According to DFT-r2SCAN, a (10-10) slab of rhenium(VI) oxide in P6/mmm (12.3 Å film) has a mean nearest-neighbor separation of 1.952 angstrom, a film thickness t from the outermost nuclear positions of 11.38 angstrom and a shortest interatomic distance d_min of 1.861 angstrom.
According to DFT-r2SCAN, a (1 1 0) slab of Ni3Cu7 in C2/m (10.2 Å film) has a surface energy γ of 2.12 J m-2.
According to DFT-PBEsol, the (100) surface of HfPt8 in I4/mmm (12.6 Å film) has a computed energy gap of 0.00 eV.
At the OFR2 level, Fe2Ga2S5 in P-3m1 (remark: not the ground state) shows a DOS within ~0.2 eV of EF of 0.560 states/eV per atom, a DOS spin polarization near EF of -63.10 % and a largest atomic spin magnetic moment of 3.387 μB.
According to vdW-DF2, a neutral Ir monovacancy (VIr) (5-fold site) in La2Ir3NiP4 in P-4m2 (40-atom cell) has a DOS within ~0.4 eV of EF of 0.493 states/eV per atom.
According to PBEsol+DMFT, Hf2CrN3 in P-3m1 has a maximum dynamically screened moment of a d shell in the paramagnetic state of 2.056 μB and a maximum instantaneous local moment of a d shell of 2.517 μB.
According to DFT-PBEsol, a neutral Sc vacancy (3-fold site) in Sc4P3Te in P63/mmc (48-atom cell) has a DOS within ~0.4 eV of EF of 0.245 states/eV per atom.
At the DFT-HSE06 level, HfZrO4 in Pmn21 shows a median optical excitation energy of 9.837 eV.
At the DFT-PBEsol level, a (1 0 1) slab of Sr4Zn in I4/m (11.2 Å film) shows a work function φ of 2.51 eV.
At the rVV10 level, a sheet of Hf4VS8Se2 in Cm (2 layers) shows a computed energy gap of 0.00 eV.
According to HSE06+D3(BJ), PdNb2S6 in C2/m (remark: doubtful: it includes the strain energy of another functional's geometry) has an enthalpy of formation of -1.04 eV atom⁻¹.
At the SCAN+rVV10 level, a 2D form of ordered MoS1.25Se0.5Te0.25 in Pm (3 layers) (remark: doubtful) shows an E_vac − E_VBM of 4.38 eV.
According to PET-MAD-S 1.6 (machine-learned potential), Ge at the As position (GeAs) (site 1 of 2) in ordered GaAs0.75Sb0.25 in Pmm2 (1 in 12) has a substitutional energy of 0.96 eV.
At the DFT-r2SCAN level, a (10-10) slab of U2Ni3Al in P63/mmc (4.5 Å film) (remark: doubtful) shows a work function φ of 3.05 eV.
At the DFT-r2SCAN level, a (0 0 1) slab of Ti2TaGe6 in C222 (6.7 Å film) shows a DOS within ~0.2 eV of EF of 0.871 states/eV per atom.
At the SOGGA11 level, Cd at the In position (CdIn) (next to 3 P and 1 Sb) in In2Al4P3Sb3 in P3m1 (1 in 8) (remark: doubtful) shows a total spin magnetic moment of the cell of 0.479 μB and a largest atomic spin magnetic moment of 0.036 μB.
At the DFT-r2SCAN level, W substituting for La in delafossite LaCuO2 in R-3m (1 in 8) shows a substitutional energy of 7.35 eV.
At the DFT-HSE06 level, the (10-10) surface of TaCrAlC in P63mc (5.1 Å film) shows a DOS within ~0.2 eV of EF of 0.302 states/eV per atom and a largest atomic spin magnetic moment of 2.842 μB.
At the DFT-r2SCAN level, the (110) surface of Zr2Ti2CrN5 in I4/mmm (4.4 Å film) shows a DOS spin polarization near EF of -1.87 % and a largest atomic spin magnetic moment of 3.007 μB.
At the SevenNet-l3i5 (machine-learned potential) level, Fe3Ir in R-3m shows an incompressibility of 236 GPa.
At the MS-B86bl level, ZrNiSi in Pnma (remark: doubtful: the average over energy may be far from the value at the Fermi level itself, and can even change the other way) shows a DOS within ~0.4 eV of EF of 0.444 states/eV per atom.
According to DFT-HSE06, a (1 0 0) slab of Ti2Ta2Zn in Fmmm (5.2 Å film) has a computed energy gap of 0.00 eV.
At the PBEsol+DMFT level, CuZnRhO4 in Imma shows a maximum dynamically screened moment of a d shell in the paramagnetic state of 0.919 μB and a maximum instantaneous local moment of a d shell of 1.379 μB.
According to SG4, BaSrCo4P8 in P4/mmm has a DOS within ~0.4 eV of EF of 0.567 states/eV per atom and a ΔE_mix vs. I4/mmm BaCo2P4 and I4/mmm SrCo2P4 of 3.715 meV per atom.
According to rVV10, TiSbSe4 in C2/m has a lowest zone-centre optic mode frequency (negative when imaginary) of -38.39 1/cm.
According to DFT-PBEsol, a neutral In-on-Al antisite defect (InAl) (site 4 of 4) in In2Al4PSb5 in P1 (24-atom cell) has an average outward displacement of the defect's nearest neighbors of 0.112 angstrom and a largest host-atom relaxation distance of 0.128 angstrom.
According to PET-OMat-S (machine-learned potential), Mn3Ge2 in R-3m has a lowest zone-centre optic mode frequency (negative when imaginary) of 105.7 1/cm.
At the DFT-PBEsol level, Pb at the Si position (PbSi) in stishovite (silicon(IV) oxide) (1 in 16) shows a substitutional energy of 8.82 eV.
According to DFT-HSE06, Pd at the Pt position (PdPt) (6-fold site) in SrPt4B in P6/mmm (1 in 24) has a DOS within ~0.4 eV of EF of 0.361 states/eV per atom.
According to DFT-HSE06, Bi substituting for Pb (7-fold site) in Pb3Zr2TiO9 in Cm (1 in 9) (remark: doubtful: it includes the strain energy of another functional's geometry) has a substitutional energy of 1.75 eV.
At the mBEEF level, a (0 1 0) slab of Ga3AlBAs5 in Cm (5.8 Å film) shows an electron affinity of 5.07 eV.
According to DFT-HSE06, a (1 0 0) slab of In3AsSb2 in C2/m (9.1 Å film) has a DOS within ~0.2 eV of EF of 0.339 states/eV per atom.